Computed values

When extra O atom at an interstitial site near the amorphous HfO$_2$/amorphous In$_2$O$_3$ interface (3.4 Å deep in the a-HfO$_2$ layer measured from interface 2, with bonds to 3 Hf and 1 O when charged 0, and to 3 Hf when charged -2) is calculated with HISS (remark: one site in one model; its depth differs with its charge; the same calculation in HSE06 missed its lab check), the 0/-2 CTL referenced to the VBM of amorphous In$_2$O$_3$ is 2.81 eV.